r²SCAN predicts that Ga4SnSb2S (Fmm2) has a Debye temperature from elastic constants of 261.9 K.